| crystal | space group | functional | result |
|---|---|---|---|
| Y2RhSb | P21/m | DFT (r2SCAN) | average Bader charge of Y 1.65 e; average Bader charge of Rh -1.84 e; average Bader charge of Sb -1.46 e |
| antiperovskite Sm3AlC | - | DFT (r2SCAN) | average Bader charge of Sm 1.37 e; average Bader charge of Al -2.02 e; average Bader charge of C -2.09 e |
| NiPd3As2 | Ibam | DFT (r2SCAN) | average Bader charge of Ni 0.15 e; average Bader charge of Pd -0.04 e; average Bader charge of As -0.01 e |
| MnCrSnCl6 | Cc | r2SCAN+U+rVV10 | average Bader charge of Mn 1.46 e; average Bader charge of Cr 1.40 e; average Bader charge of Sn 1.38 e; average Bader charge of Cl -0.71 e |
| K2TlGa3I6 | C2/m | r2SCAN+rVV10 | average Bader charge of K 0.82 e; average Bader charge of Tl 0.57 e; average Bader charge of Ga 0.57 e; average Bader charge of I -0.65 e |
| BaSnF4 | R-3m | DFT (r2SCAN) | average Bader charge of Ba 1.72 e; average Bader charge of Sn 1.66 e; average Bader charge of F -0.84 e |
| Heusler Ni2MnSn | - | DFT (r2SCAN) | average Bader charge of Ni -0.45 e; average Bader charge of Mn 0.68 e; average Bader charge of Sn 0.22 e |
| Y3Zn2Al7 | R-3m | DFT (r2SCAN) | average Bader charge of Y 1.43 e; average Bader charge of Zn -1.33 e; average Bader charge of Al -0.23 e |
| PbBiO(AsO4) | C2/m | DFT (r2SCAN) | average Bader charge of Pb 1.48 e; average Bader charge of Bi 2.00 e; average Bader charge of As 2.80 e; average Bader charge of O -1.26 e |
| NiInTeO6 | P42nm | r2SCAN+U | average Bader charge of Ni 1.53 e; average Bader charge of In 2.05 e; average Bader charge of Te 3.42 e; average Bader charge of O -1.17 e |
| Na3Ni2ScO6 | C2/m | r2SCAN+U | average Bader charge of Na 0.86 e; average Bader charge of Ni 1.41 e; average Bader charge of Sc 2.06 e; average Bader charge of O -1.24 e |
| YMg4Ag | P-62m | DFT (r2SCAN) | average Bader charge of Y 1.33 e; average Bader charge of Mg 0.53 e; average Bader charge of Ag -3.30 e |
| Sr2Co3 | P-3m1 | r2SCAN+rVV10 | average Bader charge of Co -0.53 e |
| Ta2WRh | P4/mmm | DFT (r2SCAN) | average Bader charge of Ta 1.01 e; average Bader charge of W -0.70 e; average Bader charge of Rh -1.33 e |
| Ca2PdSn2 | P4/mbm | DFT (r2SCAN) | average Bader charge of Ca 1.35 e; average Bader charge of Pd -0.89 e; average Bader charge of Sn -0.90 e |
| PtC2N2H8Cl2 | P-1 | r2SCAN+rVV10 | average Bader charge of N -1.04 e; average Bader charge of H 0.25 e; average Bader charge of Pt 0.64 e; average Bader charge of C 0.29 e; average Bader charge of Cl -0.58 e |
| K2MoF6 | P-3m1 | r2SCAN+U | average Bader charge of K 0.92 e; average Bader charge of Mo 2.60 e; average Bader charge of F -0.74 e |
| HfNbMo14 | Cmmm | DFT (r2SCAN) | average Bader charge of Hf 1.16 e; average Bader charge of Nb 0.63 e; average Bader charge of Mo -0.13 e |
| TaC2H6SeCl5 | Cmc21 | r2SCAN+rVV10 | average Bader charge of Ta 2.53 e; average Bader charge of C -0.23 e; average Bader charge of H 0.09 e; average Bader charge of Se 0.18 e; average Bader charge of Cl -0.55 e |
| La6Sn2SbSe3 | C2/m | r2SCAN+rVV10 | average Bader charge of La 1.56 e; average Bader charge of Sn -1.74 e; average Bader charge of Sb -1.64 e; average Bader charge of Se -1.42 e |
| CaRh3Sb2 | C2/m | DFT (r2SCAN) | average Bader charge of Ca 1.42 e; average Bader charge of Rh -0.57 e; average Bader charge of Sb 0.14 e |
| Ba3Zn8Ga3 | C2/m | DFT (r2SCAN) | average Bader charge of Ba 1.16 e; average Bader charge of Zn -0.24 e; average Bader charge of Ga -0.52 e |
| YNi2Ga3 | Cmcm | DFT (r2SCAN) | average Bader charge of Y 1.63 e; average Bader charge of Ni -0.55 e; average Bader charge of Ga -0.18 e |
| ordered Zr0.5Ti0.5As0.5P0.5 | P-6m2 | DFT (r2SCAN) | average Bader charge of Zr 1.67 e; average Bader charge of Ti 1.49 e; average Bader charge of As -1.39 e; average Bader charge of P -1.77 e |
| Cs2InNpBr6 | Pmmn | r2SCAN+U | average Bader charge of Cs 0.89 e; average Bader charge of In 0.76 e; average Bader charge of Np 1.97 e; average Bader charge of Br -0.75 e |
| MgHfPdCu | F-43m | DFT (r2SCAN) | average Bader charge of Mg 1.57 e; average Bader charge of Hf 1.55 e; average Bader charge of Pd -1.94 e; average Bader charge of Cu -1.18 e |
| Zr8Zn | I4/mmm | DFT (r2SCAN) | average Bader charge of Zr 0.17 e; average Bader charge of Zn -1.28 e |
| K2U(BO3)2 | R-3m | r2SCAN+U | average Bader charge of K 0.86 e; average Bader charge of U 2.68 e; average Bader charge of B 2.41 e; average Bader charge of O -1.54 e |
| RbAcS2 | R-3m | r2SCAN+rVV10 | average Bader charge of Rb 0.80 e; average Bader charge of Ac 2.07 e; average Bader charge of S -1.43 e |
| Ba2WS5 | I4mm | r2SCAN+rVV10 | average Bader charge of Ba 1.52 e; average Bader charge of W 1.85 e; average Bader charge of S -0.98 e |
| BiMg2O2(PO4) | Pnma | DFT (r2SCAN) | average Bader charge of Bi 1.91 e; average Bader charge of Mg 1.77 e; average Bader charge of P 3.89 e; average Bader charge of O -1.56 e |
| Nb4ZnB | P4/mcc | DFT (r2SCAN) | average Bader charge of Nb 0.58 e; average Bader charge of Zn -0.85 e; average Bader charge of B -1.47 e |